GGA-PBEsol predicts that the (110) surface of ScAg2Zn (P4mm) (d_slab = 7.0 Å) has a vacuum work function of 3.94 eV. GGA-PBEsol gives the (110) surface of Hf5Co4Zn (P4/mmm) (d_slab = 4.4 Å) a vacuum work function of 3.95 eV. HSE06 hybrid DFT gives the (10-10) surface of BaLaTe2 (R-3m) (d_slab = 8.0 Å) a vacuum work function of 3.04 eV. BEEF-vdW predicts that the (010) surface of Ru3CuAl8 (Immm) (d_slab = 12.5 Å) has a vacuum work function of 3.60 eV. HSE06 hybrid DFT predicts that the (100) surface of Rh2CoSe6 (C2/m) (d_slab = 9.1 Å) has a vacuum work function of 5.15 eV. HSE06 hybrid DFT gives the (101) surface of Ta4NiP (P4/mcc) (5.7 Å film) a vacuum work function of 4.14 eV. r2SCAN meta-GGA predicts that the (10-10) surface of Y3NiAl3Ge2 (P-62m) (d_slab = 17.9 Å) has a vacuum work function of 3.03 eV. HSE06 hybrid DFT predicts that the (010) surface of Ca3Zn (Pnma) (d_slab = 9.9 Å) has a vacuum work function of 2.63 eV.